Relaxed structures from a DFT study of interstitial O near the interface of Hf0.5Zr0.5O2/SiO2 on Si(001)

They can include metastable forms and reference structures, such as a clean host or a free molecule. Learned potentials proposed many of the starting structures, and made any amorphous part.

A periodic cell (H8Hf34O261Si244Zr32, charge -2), relaxed in HSE06:
579
Lattice="10.8885 10.8885 0 -10.8885 10.8885 0 1.0861 -0.355 38.0228" pbc="T T T"
O -2.561 8.11 0.241
O -8.027 13.614 0.182
O 2.862 13.611 0.186
O -2.56 19.005 0.231
Si -1.415 9.259 0.276
Si -6.848 14.736 0.284
Si 4.04 14.735 0.293
Si -1.413 20.153 0.254
Si 1.604 1.722 0.423
Si 2.016 7.048 0.383
Si -6.763 9.404 0.445
Si 4.115 9.39 0.444
Si 1.604 12.609 0.43
Si 2.027 17.948 0.351
Si -3.679 6.966 0.5
Si -3.674 17.858 0.493
Si -1.704 3.569 0.627
Si -3.373 12.678 0.578
Si 7.511 12.679 0.584
Si -1.702 14.457 0.628
Si 0.257 19.032 1.535
Si 0.252 8.14 1.558
Si -8.051 10.947 1.638
Si 2.836 10.941 1.639
Si 3.037 5.455 1.724
Si -2.399 10.9 1.723
Si 8.493 10.899 1.717
Si -5.208 13.667 1.663
Si 5.679 13.666 1.671
Si 3.03 16.351 1.711
Si -2.574 5.381 1.81
Si -5.243 8.189 1.757
Si 5.646 8.186 1.754
Si -2.572 16.271 1.806
Si 0.108 2.755 1.862
Si 0.108 13.644 1.865
Si -1.097 6.79 3.005
Si -9.356 9.528 2.999
Si 1.534 9.528 3.009
Si -6.609 12.271 2.99
Si 4.278 12.267 2.99
Si -1.092 17.683 2.993
Si 1.566 4.155 3.073
Si -6.546 6.797 3.127
Si 4.348 6.797 3.132
Si -3.847 9.568 3.056
Si 7.043 9.568 3.05
Si 1.567 15.048 3.068
Si -1.101 1.288 3.197
Si -3.96 4.104 3.167
Si -1.1 12.177 3.201
Si -3.959 14.994 3.162
Si -2.537 2.704 4.442
Si 0.217 5.484 4.446
Si -7.974 8.187 4.388
Si -2.478 8.161 4.379
Si 2.917 8.186 4.393
Si -5.253 10.913 4.391
Si 5.636 10.912 4.389
Si -7.956 13.628 4.387
Si -2.536 13.594 4.442
Si 2.931 13.629 4.383
Si 0.217 16.375 4.44
Si -2.476 19.05 4.372
Si -5.246 5.465 4.539
Si -10.628 10.83 4.498
Si 0.26 10.831 4.503
Si -5.241 16.352 4.542
Si -1.155 4.088 5.777
Si 4.254 4.082 5.811
Si -3.832 6.832 5.807
Si 1.57 6.842 5.786
Si -6.602 9.54 5.763
Si -1.149 9.494 5.803
Si 4.289 9.542 5.765
Si -3.904 12.25 5.786
Si 6.983 12.25 5.785
Si -9.282 12.256 5.79
Si 1.608 12.259 5.791
Si -1.153 14.979 5.774
Si 4.253 14.969 5.808
Si -3.827 17.722 5.806
Si 1.57 17.73 5.782
Si -1.15 20.382 5.8
Si 0.211 2.723 7.135
Si 2.91 5.472 7.143
Si -5.228 8.187 7.141
Si 5.664 8.19 7.141
Si -2.524 10.883 7.12
Si 8.363 10.883 7.117
Si -5.25 13.615 7.145
Si 0.214 13.615 7.135
Si 5.636 13.615 7.145
Si 2.91 16.358 7.14
Si -2.498 5.444 7.168
Si 0.208 8.156 7.173
Si -7.937 10.902 7.163
Si 2.953 10.905 7.164
Si -2.494 16.334 7.167
Si 0.208 19.042 7.168
Si -1.175 1.359 8.48
Si -3.892 4.079 8.503
Si 1.556 4.112 8.492
Si -6.595 6.807 8.495
Si -1.147 6.804 8.54
Si 4.294 6.813 8.496
Si -9.318 9.526 8.501
Si -3.863 9.543 8.505
Si 1.571 9.531 8.504
Si 7.026 9.548 8.506
Si -1.171 12.249 8.48
Si -6.576 12.263 8.527
Si 4.311 12.267 8.531
Si -3.887 14.969 8.501
Si 1.56 15.001 8.495
Si -1.143 17.691 8.54
Si 2.948 2.78 9.836
Si 0.169 10.869 9.837
Si 11.055 10.865 9.831
Si 2.949 13.672 9.847
Si -5.245 5.442 9.868
Si 0.204 5.437 9.89
Si 5.648 5.445 9.863
Si -7.939 8.178 9.863
Si -2.526 8.174 9.883
Si 2.951 8.185 9.867
Si 8.366 8.177 9.877
Si -5.197 10.907 9.874
Si 5.691 10.912 9.878
Si -2.54 13.593 9.86
Si 8.341 13.591 9.861
Si 0.209 16.325 9.892
Si 1.558 1.376 11.074
Si 1.557 12.271 11.088
Si -1.212 4.081 11.201
Si -3.906 6.813 11.225
Si 1.58 6.819 11.218
Si 6.987 6.819 11.217
Si -6.536 9.53 11.204
Si 4.351 9.54 11.212
Si -1.204 14.968 11.204
Si 1.583 17.706 11.223
Si 4.31 4.103 11.266
Si -1.187 9.537 11.268
Si 9.702 9.536 11.267
Si -3.864 12.243 11.289
Si 7.018 12.246 11.3
Si 4.31 14.992 11.282
Si 0.166 2.648 12.433
Si -7.925 10.972 12.404
Si 2.963 10.982 12.422
Si 0.167 13.54 12.454
Si -2.563 5.457 12.581
Si 2.96 5.513 12.602
Si -5.212 8.175 12.641
Si 0.212 8.169 12.58
Si 5.682 8.179 12.636
Si -2.553 16.355 12.569
Si 2.96 16.405 12.618
Si 0.216 19.06 12.58
Si -2.562 10.846 12.703
Si 8.325 10.843 12.703
Si -5.221 13.616 12.652
Si 5.667 13.618 12.676
Si 1.524 4.041 13.699
Si -9.226 9.603 13.744
Si 1.659 9.6 13.746
Si 1.523 14.938 13.725
Si -1.169 6.812 13.93
Si -6.616 12.203 13.928
Si -1.115 12.204 13.945
Si 9.778 12.206 13.928
Si -1.161 17.703 13.931
Si 4.251 6.917 14.043
Si 4.264 12.215 13.962
Si -3.889 15.018 14.006
Si 6.997 15.015 14.043
Si -6.641 6.923 14.063
Si -3.889 9.473 14.155
Si 7.003 9.471 14.162
Si 2.613 2.521 15.065
Si 0.039 5.176 15.061
Si 2.597 13.424 15.109
Si 0.03 16.069 15.086
Si 0.554 0.179 15.165
Si -2.175 2.96 15.19
Si -7.617 8.783 15.225
Si 3.276 8.766 15.211
Si -5.794 10.405 15.231
Si 5.092 10.396 15.235
Si 0.553 11.058 15.178
Si -2.194 13.864 15.181
Si 5.842 5.759 15.318
Si -5.054 5.769 15.351
Si -2.652 7.84 15.475
Si 8.243 7.83 15.478
O 1.555 1.393 15.584
O -1.053 4.075 15.645
O 1.545 12.278 15.59
O -1.075 14.974 15.645
O -3.836 6.764 15.779
O 7.053 6.757 15.755
H 0.832 5.799 16.141
H 0.792 16.68 16.195
O 3.025 3.338 16.4
O -2.794 13.129 16.496
O 8.164 13.079 16.516
O 2.944 14.236 16.464
O 0.346 10.242 16.58
H -5.511 10.835 16.629
H 5.373 10.807 16.639
O 0.315 21.138 16.562
O 5.109 5.391 16.716
O 2.499 8.625 16.671
O 2.491 19.558 16.688
O 5.087 16.309 16.752
O -1.962 8.108 16.94
O -1.965 18.947 16.953
Si 1.318 9.348 17.549
Si 1.284 20.259 17.549
O 6.459 14.457 17.854
Si 2.558 3.394 17.952
O -0.852 5.929 17.959
Si -3.068 13.617 18.021
Si 7.84 13.627 18.01
Si 2.527 14.274 18.034
O -4.443 14.468 17.969
O 1.041 3.996 18.062
O -0.856 16.802 18.096
Si 5.281 4.678 18.154
Si -1.092 7.514 18.196
O 0.353 8.242 18.215
O 1.031 14.9 18.227
Si 5.289 15.531 18.155
Si -1.101 18.394 18.233
O 0.34 19.134 18.212
O -1.688 3.508 18.471
O -8.26 12.797 18.546
O -1.696 14.355 18.486
O 3.786 4.228 18.623
Si -0.408 4.517 18.643
O 2.592 12.779 18.61
O 2.048 10.229 18.687
O -8.931 10.276 18.7
O 3.811 15.069 18.658
Si -0.449 15.38 18.796
O -3.468 12.343 18.892
O 7.428 12.436 18.984
O -4.972 5.543 19.337
O 5.858 5.648 19.305
Si -8.837 11.668 19.538
O -1.869 7.74 19.613
Si 2.058 11.6 19.567
O -1.889 18.705 19.63
O 0.543 1.266 19.903
O 0.532 11.963 19.943
O -4.306 10.073 19.957
O 6.616 10.135 19.976
O -0.196 4.76 20.208
Si -3.41 11.415 20.205
Si 7.501 11.474 20.274
O -1.828 11.063 20.365
O 9.096 11.174 20.442
O -0.342 15.557 20.371
Si -4.569 16.17 20.827
Si -4.535 5.201 20.867
O -7.953 11.532 20.865
O 2.93 11.492 20.909
O -3.149 15.474 21.048
Si -0.53 1.05 21.07
O -3.088 4.548 21.114
Si -0.593 11.813 21.068
Si -1.655 7.996 21.215
Si -1.703 18.905 21.238
Hf 5.965 8.861 21.324
Hf -4.873 8.817 21.353
O -5.644 15.11 21.449
O -4.537 6.678 21.542
O 6.334 6.755 21.513
O -0.432 8.899 21.533
O 5.255 15.066 21.513
O -3.819 12.149 21.566
O -0.51 19.843 21.607
O 3.256 5.82 21.711
O 7.055 12.149 21.657
O 3.271 16.696 21.739
O -0.902 13.225 21.821
O -0.881 2.437 21.893
Zr -1.183 4.498 21.851
O -6.731 8.289 21.907
O 4.12 8.295 21.923
O -2.988 8.575 22.019
O 7.846 8.654 22.031
Zr -1.394 15.221 22
O -1.566 6.592 22.075
O -1.636 17.506 22.077
O 2.832 3.214 22.195
Si 3.876 4.425 22.24
O 2.811 14.097 22.234
O 1.572 18.621 22.198
O 1.536 7.687 22.264
Si 3.872 15.299 22.29
Si 3.015 7.233 22.436
O -0.121 11.082 22.436
O 10.996 11.197 22.359
Si 3.043 18.131 22.429
O 5.428 10.304 22.618
O -5.292 10.238 22.681
Hf -7.765 12.002 22.796
Hf 3.043 11.979 22.833
Zr 0.716 20.175 23.133
O 0.379 4.818 23.178
Zr 0.665 9.248 23.199
O 0.262 15.687 23.211
O -8.273 10.024 23.256
O 2.56 10.002 23.286
Zr -3.295 6.674 23.379
Zr 7.574 6.812 23.397
Hf -4.132 11.834 23.507
Hf 6.552 11.809 23.555
O 1.415 12.715 23.63
O -6.028 12.798 23.569
O 4.831 12.852 23.607
O 1.552 1.878 23.726
O -2.542 13.56 23.669
O -4.486 16.063 23.803
O 3.833 4.643 23.892
O -4.434 5.055 23.881
O 3.806 15.514 23.933
Hf -0.472 1.599 23.974
O -2.041 4.89 23.968
Hf -0.721 12.346 24.007
O 8.391 12.912 24.032
O -2.107 16.049 24.028
O 3.354 7.25 24.103
O -4.99 7.659 24.111
O 5.854 7.734 24.119
O 3.366 18.149 24.095
Hf 1.842 3.872 24.209
Zr -6.438 9.282 24.196
Zr 4.41 9.274 24.171
Hf 1.722 14.699 24.169
O -2.463 11.204 24.52
Zr -0.45 17.046 24.743
O 0.616 18.821 24.708
Zr -0.458 6.031 24.807
O -2.147 7.423 24.84
O 0.576 7.846 24.767
O 10.638 10.695 24.788
O -2.144 18.528 24.843
O 6.218 10.248 24.939
O 0.1 10.647 24.852
Hf 5.011 6.014 25.032
Zr -3.435 14.738 25.038
Hf 5.032 16.86 25.04
O -4.886 10.286 25.109
O -7.304 11.287 25.114
O 3.664 11.252 25.125
Zr 7.494 14.554 25.088
O 0.095 3.117 25.3
O 0.051 13.896 25.296
O 1.407 5.505 25.496
O 6.546 12.649 25.545
O -4.267 12.78 25.454
O 1.36 16.42 25.455
Zr -6.34 13.139 25.676
Zr 4.501 13.156 25.732
O 2.692 3.059 25.914
O 2.644 13.913 25.887
O -5.362 15.021 25.984
O 5.559 14.953 26.002
Hf 2.157 7.338 26.097
O -7.202 8.823 26.094
O 3.729 8.806 26.083
Hf 2.155 18.261 26.065
O 6.744 6.311 26.33
O -4.173 6.295 26.39
Zr -3.538 10.798 26.394
O 3.77 6.104 26.593
O -1.947 9.565 26.552
O 8.626 9.829 26.597
O -1.103 16.959 26.627
O 3.745 16.973 26.561
O -1.055 5.991 26.69
Hf 8.311 7.655 26.831
Hf -0.182 10.451 26.814
Hf 10.552 10.491 26.834
Zr 6.838 10.703 26.797
Hf -2.521 7.583 26.881
O 1.268 20.056 26.943
O 1.447 0.825 26.953
O -2.911 3.779 26.987
O 1.362 9.114 27.004
Zr 3.095 10.499 27.011
Zr -7.828 10.571 26.958
O -2.924 14.698 26.983
O -0.952 1.516 27.111
O 1.558 11.722 27.061
O -0.985 12.31 27.082
Hf 0.941 2.763 27.188
Hf 0.916 13.639 27.174
O 4.725 11.854 27.386
O -6.357 12.042 27.4
O -4.121 8.932 27.562
O 6.522 8.868 27.618
Zr -4.383 15.856 27.941
Zr -4.38 4.991 27.971
O 1.895 6.854 28.132
O -3.643 12.043 28.067
O 1.885 17.795 28.101
O -0.928 18.852 28.096
O -0.867 7.849 28.215
O 7.269 12.082 28.228
O -0.518 14.819 28.224
O -0.483 3.93 28.286
O 2.253 3.779 28.398
Hf -2.051 13.398 28.393
O 2.242 14.7 28.354
Hf 8.883 13.429 28.454
Zr 3.394 5.477 28.572
O -2.834 6.164 28.644
O 4.908 14.636 28.565
O -5.976 14.667 28.561
Zr 3.374 16.421 28.55
O -2.853 17.094 28.608
Hf -0.925 16.778 28.767
Hf -0.892 5.863 28.878
O -5.675 6.52 28.861
O 5.216 6.483 28.915
O -0.202 10.318 28.945
O 10.607 10.366 28.932
O -8.127 9.74 28.957
O 2.842 9.693 28.991
Zr 0.822 19.44 29.034
Zr 0.862 8.493 29.098
Zr -5.303 12.766 29.152
Hf -5.022 8.484 29.305
Zr 5.609 12.826 29.257
O -3.611 14.329 29.446
O 0.911 1.89 29.475
Hf 5.787 8.387 29.456
O 0.893 12.806 29.47
O 7.298 14.371 29.497
O -5.49 10.541 29.616
O 5.426 10.526 29.716
O -7.137 12.421 29.991
O 3.735 12.426 29.952
Hf 2.361 13.891 30.24
O 0.166 17.844 30.175
Hf 2.368 2.975 30.281
O 0.248 6.902 30.271
O -1.676 12.733 30.29
O -3.487 8.296 30.412
O 9.24 12.772 30.351
O 2.896 16.018 30.431
O 2.912 5.114 30.463
O 7.397 8.253 30.451
Hf -7.26 10.388 30.571
Hf 3.642 10.402 30.616
Zr -0.004 11.386 30.633
Zr 10.887 11.392 30.656
O -1.333 15.52 30.83
O -1.32 4.661 30.864
O -6.375 8.555 30.941
O 4.477 8.529 31.017
O 0.914 9.356 31.002
O 0.885 20.266 30.961
O -5.03 13.382 31.309
O 5.86 13.393 31.339
Zr -2.98 14.118 31.431
Zr 7.934 14.13 31.482
O 1.974 0.862 31.689
O 1.984 11.731 31.686
O 1.084 14.592 31.73
O 1.082 3.707 31.756
Si 7.732 8.434 32.014
Si -3.161 8.452 31.977
Si -0.292 15.386 32.041
Si -0.283 4.508 32.079
O 3.524 14.295 32.122
O 3.523 3.387 32.154
O -3.775 4.943 32.184
Hf 0.286 7.862 32.231
O -3.788 15.827 32.162
Hf 0.284 18.755 32.188
O -1.704 7.889 32.257
O 2.43 18.118 32.286
O -1.699 18.765 32.279
O 2.43 7.222 32.36
O -3.409 9.988 32.399
O 7.483 9.975 32.415
O -0.991 11.024 32.367
O 9.895 11.027 32.388
Zr 2.539 5.191 32.55
Zr 2.527 16.091 32.522
Si -6.037 13.485 32.577
Si 4.833 13.505 32.594
O -3.052 12.63 32.73
O 0.358 16.714 32.685
O 0.356 5.818 32.759
O -4.345 7.618 32.809
O 6.548 7.607 32.847
O -7.656 9.848 32.761
O 3.246 9.852 32.816
O 7.819 12.618 32.753
Hf -6.779 7.977 32.946
Hf 4.093 7.969 33.038
Si -2.459 11.164 33.005
Si 8.425 11.156 33.024
O -6.612 12.017 32.993
O 4.26 12.035 32.993
O 4.776 16.865 33.019
O 4.775 5.972 33.055
Si -8.118 11.367 33.066
Si 2.757 11.37 33.081
O -1.073 3.587 33.194
Si -4.471 5.978 33.168
Si 6.421 5.958 33.174
O -1.052 14.487 33.191
O -5.444 14.2 33.929
O 5.428 14.216 33.942
O 0.317 8.724 34.035
O 0.322 19.604 33.999
O 1.952 0.783 34.397
O 1.937 11.683 34.404
O 2.476 5.234 34.52
O 2.468 16.144 34.487
O -3.673 5.882 34.595
O -2.606 10.977 34.633
O -3.654 16.738 34.59
O 8.274 10.964 34.651
Si -0.872 3.44 34.84
Si -0.863 14.337 34.832
O 3.472 18.558 34.847
O 3.459 7.65 34.922
O 0.65 2.884 35.205
O 0.654 13.783 35.215
O -1.583 18.35 35.35
O 3.509 2.53 35.445
O -1.244 4.906 35.405
O -1.592 7.463 35.365
O -2.052 13.404 35.371
O 8.832 13.393 35.381
Si -5.757 13.686 35.45
O -1.222 15.8 35.41
Si -0.094 19.039 35.433
Si 1.983 1.943 35.532
Si 2.487 6.491 35.529
Si -0.101 8.144 35.46
Si 1.978 12.838 35.543
O 3.504 13.423 35.454
Si 5.125 13.69 35.461
Si 2.509 17.411 35.486
Si -2.382 6.068 35.566
Si -3.046 12.149 35.645
O -4.656 12.479 35.618
O 6.223 12.48 35.615
Si -2.368 16.953 35.561
Si 7.832 12.143 35.654
O 0.982 7.01 35.846
O 1.005 17.924 35.827
O -0.067 9.223 36.713
O -5.442 14.685 36.711
O 5.448 14.685 36.721
O -0.072 20.118 36.689
O 1.897 1.245 36.999
O 2.905 5.915 36.999
O 1.895 12.134 37.007
O 2.941 16.834 36.955
O -3.013 6.01 37.068
O -3.005 16.903 37.061
O -2.719 11.687 37.154
O 8.149 11.686 37.166
H -0.132 3.645 37.326
H -5.025 9.628 37.266
H 5.844 9.609 37.257
H -0.127 14.532 37.328
O -6.767 7.927 37.998
O 4.111 7.909 38.008
